1. second TS of aqueous Ga–N bond scission by the HF/H3O⁺ pair in GaCl2(H2O)-NHGa(OH)2(H2O) (a molecular model of GaN), 3 further explicit waters, etchant at 1 mol/L, its parts already together, a path on which the metal first binds the new group; at this point: Ga-N breaks: ωB97M-V/SMD//B3LYP-D4 Ga-N Wiberg bond order (bond to the leaving group) 0.07, intrinsic atomic orbital charge on the central Ga 1.09 e, intrinsic atomic orbital charge on the leaving N -0.98 e
2. first transition state in the aqueous cleavage of the Ga-N bond of Ga(OH)2(H2O)-NHGa(OH)2(H2O) (a cluster model of GaN) by oxalic acid, 3 further explicit waters, etchant at 1 mol/L, a path on which the metal first binds the new group; at this point: Ga-O forms and H transfer: ωB97M-V/SMD//B3LYP-D4 Ga-N Wiberg bond order (bond to the leaving group) 0.50, intrinsic atomic orbital charge on the central Ga 1.27 e, intrinsic atomic orbital charge on the leaving N -0.93 e, Ga-O Wiberg bond order (forming bond) 0.25
3. first TS of the aqueous Ga(NH2)2(NH3)-NHGa(NH2)2(NH3) + HF reaction (Ga-N bond breaking, cluster model of GaN), 3 further explicit waters, etchant at 1 mol/L, a path on which the metal first binds the new group; at this point: Ga-F forms: ωB97M-V/SMD//B3LYP-D4 Ga-N Wiberg bond order (bond to the leaving group) 0.50, intrinsic atomic orbital charge on the central Ga 1.20 e, intrinsic atomic orbital charge on the leaving N -0.92 e, Ga-F Wiberg bond order (forming bond) 0.17